Calculated properties

With RPBE//rev-vdW-DF2, we obtain for the reaction C6H6* → cyclo[CCHCHCHCHCH]* + H* on Rh(211) (remark: not checked against measurements) a reaction energy relative to isolated adsorbed species, without coadsorbate interactions of 0.63 eV.
Calculations on splitting of chemisorbed CH<sub>2</sub> into adsorbed CH and a hydrogen adatom on Al-terminated θ-CuAl<sub>2</sub>(001) with RPBE//rev-vdW-DF2 (remark: not checked against measurements) yield a reaction energy relative to isolated adsorbed species, without coadsorbate interactions of 0.38 eV.
With rev-vdW-DF2, we obtain for TiCl(ads) → Ti(ads) + Cl(ads) on mixed N/Ti-terminated TiN(100) (remark: this method puts whole depositions too far uphill) a reaction energy relative to isolated adsorbed species, without coadsorbate interactions of 1.01 eV.
With optB88-vdW//rev-vdW-DF2, we obtain for the bond scission of adsorbed CH<sub>3</sub>CH(CH<sub>3</sub>)CHC(CH<sub>3</sub>)CH<sub>3</sub> that gives CH<sub>3</sub>C(CH<sub>3</sub>)CHC(CH<sub>3</sub>)CH<sub>3</sub>* and H* on ruthenium (10-11) (remark: not checked against measurements) a reaction energy relative to isolated adsorbed species, without coadsorbate interactions of -0.36 eV.
With rev-vdW-DF2//r2SCAN+rVV10, we obtain for the reaction O-H* + Ru(tmm)(CO)3 → O-Ru(CO)3(tmm·H)* (Ru(tmm)(CO)3 = tricarbonyl(trimethylenemethane)ruthenium) at a full inhibitor layer of acetic acid (bound by AcOH + OH* → C2H3O2* + H2O; 5.7 per nm²), less one molecule per cell, on w-CoO(0001) with a bridging OH density of 5.7 × 10¹⁴ cm⁻² (Co native oxide model) (A = 1.40 nm² per cell) (remark: not checked against measurements; other bonds change too; this method nearly closes the oxide's gap) a ΔE<sub>r</sub> for forming the adsorbed products from the non-interacting reactants of -0.70 eV.
Calculations on the reaction [C2H5O]* + HfCl4 → Cl* + [C2H5O]HfCl3 at a full inhibitor layer of ethanol (bound by EtOH → C2H5O* + ½ H2; 5.4 per nm²), less one molecule per cell, on bare Co(0001) (1.47 nm² cell) with rev-vdW-DF2//r2SCAN+rVV10 (remark: not checked against measurements; other bonds change too; the reference layer relaxed to a lower form) yield a ΔE<sub>r</sub> for forming the adsorbed products from the non-interacting reactants of -1.58 eV and a reaction energy between isolated reactants and isolated products of -0.89 eV.
With optB88-vdW//rev-vdW-DF2, we obtain for the reaction CH3N(CH3)CH2C(CH3)(O)O* + O* → CH3N(CH3)CHC(CH3)(O)O* + OH* on Cu(111) (remark: not checked against measurements) a reaction energy relative to isolated adsorbed species, without coadsorbate interactions of 0.21 eV.
With rev-vdW-DF2 on r2SCAN+rVV10 geometries, we obtain for the reaction Si-C + HF → Si-F + H-C of one molecule with one Si-C bond in hydrogenated amorphous silicon carbide (SiC:H) with 42% H (modelled as Si40C44H60) (at one 1.95 Å bond picked as typical, with the attacked Si bonded to 1 H and 3 C, and the leaving C to 4 Si at angles of 108°, 109° and 110° to the bond) (remark: the same calculation in r2SCAN+rVV10 missed its lab check on reaction energies; the glass is a bond-switching model) a reaction energy relative to the gas-phase molecule and the pristine glass (negative = exothermic) of -0.58 eV.
With RPBE//rev-vdW-DF2, we obtain for the elementary step *Al(CH<sub>3</sub>CH(CH<sub>2</sub>)CH<sub>3</sub>)3Cl → *Al(CH<sub>3</sub>CH(CH<sub>2</sub>)CH<sub>3</sub>)3 + *Cl over the Al-terminated Al<sub>3</sub>Ti (110) facet (remark: this method puts whole depositions too far uphill) a reaction energy relative to isolated adsorbed species, without coadsorbate interactions of 0.31 eV.
With r2SCAN+rVV10//rev-vdW-DF2, we obtain for the reaction CoH(tmeda)Cl* → Co(tmeda)Cl* + H* on Al/Co-terminated CoAl(110) (tmeda: tetramethylethylenediamine) (remark: this method puts whole depositions too far uphill; the energy of spin polarization is rev-vdW-DF2's; the program warned about an electronic state; the slab's lower magnetic state isn't used) a reaction energy relative to isolated adsorbed species, without coadsorbate interactions of -0.06 eV.
Calculations on the reaction MoCl5 → MoCl5* (between the inhibitors) at a full inhibitor layer of 1-hexyne (bound by BuCCH → C6H9* + ½ H2; 5.9 per nm²), less one molecule per cell, on bare Mo(110) (1.54 nm² cell) with r2SCAN+rVV10 (remark: not checked against measurements) yield a ΔE<sub>r</sub> for forming the adsorbed products from the non-interacting reactants of -1.89 eV.
Calculations on the reaction Al(N(CH3)2)2I* → Al(N(CH3)2)2* + I* on Al/Sc-terminated Al3Sc(111) with r2SCAN+rVV10//rev-vdW-DF2 (remark: this method puts whole depositions too far uphill) yield a reaction energy relative to isolated adsorbed species, without coadsorbate interactions of -0.14 eV.
With optB88-vdW//rev-vdW-DF2, we obtain for the reaction CH3C(CH2)(CH3)NH2* → CH3C(CH)(CH3)NH2* + H* on Ni(111) (remark: not checked against measurements) a reaction energy relative to isolated adsorbed species, without coadsorbate interactions of -0.21 eV.
With rev-vdW-DF2, we obtain for CCN(ads) → CN(ads) + C(ads) on mixed-terminated (Co/Si) CoSi(100) (remark: not checked against measurements; the surface itself rearranges) a reaction energy relative to isolated adsorbed species, without coadsorbate interactions of 0.60 eV.
With optB88-vdW//rev-vdW-DF2, we obtain for the dissociation of Ta(NH<sub>2</sub>)Br* into Ta(NH<sub>2</sub>)* and Br* on N-terminated ε-TaN(10-11) (remark: this method puts whole depositions too far uphill) a reaction energy relative to isolated adsorbed species, without coadsorbate interactions of 0.14 eV.
With r2SCAN+rVV10//rev-vdW-DF2, we obtain for the reaction Al(N(CH3)2)(acac)* → Al(acac)* + N(CH3)2* on Al-terminated RuAl(100) (acac: acetylacetonate) (remark: this method puts whole depositions too far uphill) a reaction energy relative to isolated adsorbed species, without coadsorbate interactions of 1.41 eV.
Calculations on the reaction NH2* + BuSH → SBu* + NH3 (BuSH = butanethiol) on a-Si<sub>3</sub>N<sub>4</sub> with 4.3 NH<sub>2</sub>/nm² and 4.3 NH/nm² (A = 1.16 nm² per cell) with r2SCAN+rVV10 (remark: not checked against measurements; its edge-sharing tetrahedra may be unusually reactive; one patch of a glass that a learned potential made; the slab has a lower form) yield a ΔE<sub>r</sub> for forming the adsorbed products from the non-interacting reactants of -0.73 eV, a reaction energy between isolated reactants and isolated products of -0.19 eV, a reaction energy including product desorption, relative to the separated reactants, with the surface annealed of -0.32 eV and a product desorption energy of 0.54 eV.
Calculations on the reaction Al(Me-amd)* → Al* + Me-amd* on Al/Ir-terminated IrAl(110) (Me-amd: N,N'-dimethylacetamidinate) with r2SCAN+rVV10//rev-vdW-DF2 (remark: this method puts whole depositions too far uphill) yield a reaction energy relative to isolated adsorbed species, without coadsorbate interactions of 0.94 eV.
Calculations on the reaction MoCl* + H* → Mo* + HCl* on Mo/N-terminated β-Mo2N(001) with rev-vdW-DF2 (remark: this method puts whole depositions too far uphill) yield a reaction energy relative to isolated adsorbed species, without coadsorbate interactions of 2.43 eV.
Calculations on the fragmentation of adsorbed Mo(CO)4 into Mo(CO)3 and CO adspecies on Si-terminated t-MoSi2(112) with optB88-vdW//rev-vdW-DF2 (remark: this method puts whole depositions too far uphill) yield a reaction energy relative to isolated adsorbed species, without coadsorbate interactions of -0.29 eV.
Calculations on the ligand transfer F* + TiCl4 → Cl* + TiFCl3, which hands Cl to a top La atom (originally bonded to 9 F) on LaF<sub>3</sub>(0001) surface (surface area of 1.33 nm² per cell) with r2SCAN+rVV10 (remark: not checked against measurements; other bonds change too) yield a ΔE (separated reactants → separated products) of -0.37 eV, a ΔE from separated reactants to adsorbed products, prior to desorption of -1.67 eV and a desorption energy (E<sub>des</sub>) of the gas-phase product of 1.30 eV.
Calculations on the reaction B (adatom) + Si (top layer) → B (top layer) + Si (adatom) (an adatom's exchange into the top layer) on clean Si<sub>0.5</sub>Ge<sub>0.5</sub>(001)-(2×1) surface, pseudomorphically strained to Si (−2.0% strain) (A = 2.36 nm² per surface cell) with r2SCAN+rVV10 (remark: not checked against measurements; one random arrangement of the alloy) yield an E<sub>rxn</sub> of -0.36 eV and a reaction energy to the product, at the best site found of -0.56 eV.
With r2SCAN+rVV10, we obtain for the reaction O-H* + BCl3 → O-BCl2* + HCl on amorphous SiO<sub>2</sub> with 4.1 OH/nm² (A = 1.45 nm² per cell) (remark: not checked against measurements; one patch of a glass that a learned potential made; the slab has a lower form) a ΔE<sub>r</sub> for forming the adsorbed products from the non-interacting reactants of -0.86 eV, a reaction energy between isolated reactants and isolated products of -0.47 eV and a product desorption energy of 0.40 eV.
With rev-vdW-DF2//r2SCAN+rVV10, we obtain for the reaction PH2C(CH3)3(g) → PHC(CH3)3* + H* (dissociative adsorption) at the two atoms of one dimer (bare As and bare As) on GaAs (001) (clean, c(4x4) beta reconstruction) (central dimer of the block, 1.28 nm² surface cell) (remark: not checked against measurements; other bonds change too) a reaction energy relative to the separated reactants of 0.91 eV.